With LDA, we obtain for a bilayer of BiTeBr (Te-Bi-Br from the bottom) in AbC BaC stacking (sites labeled bottom to top, uppercase for anions and lowercase for cations) (remark: not checked against measurements) a VBM relative to the vacuum level above of -6.550 eV and a conduction-band minimum (CBM) measured from the upper-surface vacuum level of -5.518 eV.
With LDA, we obtain for a bilayer of PtSSe (S-Pt-Se from the bottom) on SnS2 in AbC BaC stacking (sites lettered from the bottom, anions in capitals, strained to a common lattice) (remark: not checked against measurements) a VBM relative to the vacuum level above of -5.475 eV and a conduction-band minimum (CBM) measured from the upper-surface vacuum level of -5.048 eV.
With HSE06 on r²SCAN+rVV10 geometries, we obtain for a bilayer of H-MoSeTe (Se-Mo-Te from the bottom) in AbA BcB stacking (sites labeled bottom to top, uppercase for anions and lowercase for cations) (remark: not checked against measurements) a VBM at K relative to the vacuum level above of -4.456 eV, a VBM weight on layer 1 from the bottom of 100 %, a VBM weight on layer 2 from the bottom of 0.00 %, a K-point conduction-band minimum (CBM) measured from the upper-surface vacuum level of -3.373 eV, a CBM weight on layer 1 from the bottom of 0.00 % and a CBM weight on layer 2 from the bottom of 100 %.
With rev-vdW-DF2, we obtain for a bilayer of H-MoSTe (Te-Mo-S from the bottom) on H-MoSTe (S-Mo-Te from the bottom) in AbA BaB stacking (sites lettered from the bottom, anions in capitals) (remark: not checked against measurements) a VBM relative to the vacuum level above of -6.100 eV and a conduction-band minimum (CBM) measured from the upper-surface vacuum level of -5.212 eV.